FePd₆Cu(111) surface in Fm-3m, no. 225; r2SCAN meta-GGA; E_surf: 1.53 J m⁻²
VPt₈(301) surface in I4/mmm, no. 139; r2SCAN meta-GGA; E_surf: 1.83 J m⁻²
Mg₂CdTe₃(310) surface in Cmc2₁, no. 36; r2SCAN+rVV10; E_surf: 0.40 J m⁻²
copper aluminum telluride(110) surface in I-42d, no. 122; r2SCAN+rVV10; E_surf: 0.52 J m⁻²
KCuSnTe₂(201) surface in Pnma, no. 62; r2SCAN meta-GGA (remark: may be polar); E_surf: 0.18 J m⁻²
Ag2BiIClF3 in P-1, (010) surface; r2SCAN meta-GGA (remark: perhaps lowered by a distortion); E_surf: 0.19 J m⁻²
RaTiO₃(110) surface in P4mm, no. 99; r2SCAN+rVV10; E_surf: 1.22 J m⁻²
Hf₂TiW₃(21-30) surface in P6₃/mmc, no. 194; r2SCAN meta-GGA; E_surf: 2.92 J m⁻²
Ti₈Ge₁₆O₄₇Te(110) surface in P1, no. 1; r2SCAN meta-GGA; E_surf: 0.63 J m⁻²
NaSr₃SbO₆(111) surface in C2, no. 5; r2SCAN meta-GGA (remark: perhaps lowered by a distortion); E_surf: 0.69 J m⁻²
Cr₂VMo₂O₁₂(011) surface in Pbcn, no. 60; r2SCAN meta-GGA; E_surf: 0.59 J m⁻²
Li₂Hf₆Os₅Cu₂Sb₆(31-1) surface in C2, no. 5; r2SCAN meta-GGA (remark: may be polar); E_surf: 1.61 J m⁻²
Y₃Ge₈(013) surface in Immm, no. 71; r2SCAN meta-GGA; E_surf: 0.77 J m⁻²
Ca₁₁Al₁₄O₃₂(100) surface in C2, no. 5; r2SCAN meta-GGA (remark: perhaps lowered by a distortion); E_surf: 1.69 J m⁻²
LiNdSe₂(0001) surface in R-3m, no. 166; r2SCAN+rVV10; E_surf: 0.39 J m⁻²
NiCuBi₆(021) surface in Pmn2₁, no. 31, no spin; r2SCAN meta-GGA; E_surf: 0.22 J m⁻²